Within PBEsol ΔSCF on r²SCAN geometries, the O-vacancy pair (O_{N}–V_{Si}) in Si₂N₂O (disilicon dinitride oxide) [Cmc2₁, orthorhombic] (charge +1, atom: O with 2 Si at 1.63 to 1.65 Å, part of the defect) (remark: such values missed their lab check) is found to have a core-level O 1s binding-energy shift (relative to the perfect crystal) of 0.82 eV.
Within r²SCAN+rVV10, the Al(001)/P4mm-KNbO₃(001)/Al(001) junction in short circuit (17 cation planes thick, ending in NbO2, fcc Al strained to fit the film, abrupt single-domain model) (remark: not checked against measurements) is found to have an out-of-plane strain in the film's middle (relative to the bulk at the same in-plane lattice) of -0.1 % and a mean out-of-plane polar cation-anion offset in the bulk of 0.14 Å.
Within HSE06 on r²SCAN geometries, an O atom (bonded to 3 In and 1 Ga; 2.82 Å from the defect) at an O vacancy holding one H (charge -1; as H on metal; the missing O was bonded to 1 In and 2 Ga; nearest metals Ga at 1.9 Å, Ga at 2.1 Å, In at 2.2 Å, In at 3.5 Å and Ga at 3.7 Å) in a-InGaO (In:Ga = 1:1) (remark: such values missed their lab check; a learned potential made the glass; metals trap two of the electrons, and in HSE06 such forms are almost never as stable as charge +1) is found to have a quadrupole coupling C_Q of ¹⁷O of 2.84 MHz.
Within B2GP-PLYP-D3(BJ)//ωB97X-D3(BJ), the gas-phase dissociation Se(iPr) → Se + iPr (remark: not checked against measurements) is found to have a bond dissociation energy at 0 K of 2.50 eV.
Cl_Zr in ZrSi₂(021) (Si-terminated, site depth 4.6 Å) (axes c < a < b, Cl relaxes off the site) was studied in rev-vdW-DF2, where its height of Cl above the clean surface's top atoms equals -3.83 Å, its displacement of Cl from the lattice site equals 1.02 Å, its distance from Cl to the nearest Si equals 2.42 Å, its Bader charge of Cl equals -0.75 e and its largest displacement of a host atom equals 0.95 Å.
The reaction B-C + H2O → B-OH + H-C of one molecule with one B-C bond in Si₂₈B₂₄N₅₄C₈H₁₀ model of amorphous SiBCN with 8 at.% hydrogen (at one 1.61 Å bond picked as typical, with the attacked B bonded to 2 N and 1 C, and the leaving C to 1 B and 3 Si at angles of 102°, 110° and 132° to the bond) was studied in r²SCAN on r²SCAN+rVV10 geometries (remark: barely checked against measurements; the glass is a bond-switching model; other bonds change too; this glass's gap and easiest reactions may be those of defects; probably about 0.2 eV too low, to judge by coupled cluster on molecules; a higher saddle may lie on the way), where its transition-state energy (relative to the free gas and the empty glass) equals 1.08 eV and its activation barrier (from the molecule's lowest state beside the bond) equals 1.55 eV.
NH adsorbed on TiN(111), with a full layer of NH in the places of the next N (coverage 1.08 per nm², intact) was studied in r²SCAN+rVV10 (remark: an idealized termination; a bond of the surface opens), where its net Bader charge on the adsorbate equals -0.97 e, its work function change on adsorption equals 0.92 eV and its magnitude of the adsorbate's Hirshfeld spin moment equals 0.00 μB.
Within r²SCAN+rVV10, BN [P63/mmc] (layered hexagonal structure, in tension along [0001], other stresses relaxed) is found to have a distance between the B-N neighbours that the load stretches most (at 12.5% tensile strain) of 1.443 Å, a distance between the B-N neighbours that the load stretches most (at 15% tensile strain) of 1.443 Å, a distance between the B-N neighbours that the load stretches most (at 17.5% tensile strain) of 1.443 Å and a distance between the B-N neighbours that the load stretches most (at 20% tensile strain) of 1.443 Å.
An O atom (bonded to 2 In and 2 Zn; to 1 In and 2 Zn without the defect; 2.69 Å from the defect) at interstitial H (charge -1; as H on metal; nearest metals In at 1.8 Å, Zn at 2.3 Å, Zn at 2.7 Å, Zn at 2.9 Å and Zn at 3.0 Å) in a-InZnO (In:Zn = 1:1) was studied in r²SCAN (remark: such values missed their lab check; a learned potential made the glass; usually not the lowest form at this charge; includes a lasting rearrangement of the glass; the sign means little, as η is near 1), where its quadrupole coupling C_Q of ¹⁷O equals -2.19 MHz and its field-gradient asymmetry η equals 0.98.
The reaction [C6H5S]* + HfCp(NMe2)3 → NMe2* + [C6H5S]Hf(C5H5)(NMe2)2 (HfCp(NMe2)3 = (cyclopentadienyl)tris(dimethylamido)hafnium) at a full inhibitor layer of benzenethiol (bound by PhSH + NH2* → C6H5S* + NH3; 3.4 per nm²) on amorphous Si₃N₄ with surface densities of 4.3 NH₂ and 4.3 NH per nm² (1.16 nm² cell, gas at 10 Pa) was studied in transition-state theory on r²SCAN+rVV10 (remark: not checked against measurements; from a constrained structure, not a true saddle; its edge-sharing tetrahedra may be unusually reactive; one patch of a glass that a learned potential made; the final products' energy is unknown; the slab has a lower form; with estimated vibrations), where its log10 of the net rate per site in s⁻¹, ignoring competing reactions (150 °C) equals -64.1, its log10 of the net rate per site in s⁻¹, ignoring competing reactions (250 °C) equals -52.7 and its log10 of the net rate per site in s⁻¹, ignoring competing reactions (350 °C) equals -44.9.
Within r²SCAN+rVV10, the band of the umbrella of CH3 bonded to N (2 modes per cell) at the reacting site after the step O-H* + SiMe2(NMe2)2 → O-SiMe2(NMe2)* + HNMe2 on hydroxylated alpha-Al₂O₃ (0001) carrying 15.3 × 10¹⁴ bridging OH/cm² (1.4 nm² cell) (remark: not checked against measurements; the product may have lower forms) is found to have an infrared intensity (per cell, field normal to the surface) of 0.4 km/mol.
the gas-phase reaction ScCl2Br → ScCl2 + Br was studied in a collision-limit estimate on PBE0-D3(BJ) (remark: not checked against measurements), where its log10 of an upper bound on the high-pressure rate constant in s⁻¹ (200 °C) equals -30.6, its log10 of an upper bound on the high-pressure rate constant in s⁻¹ (300 °C) equals -22.4 and its log10 of an upper bound on the high-pressure rate constant in s⁻¹ (400 °C) equals -16.6.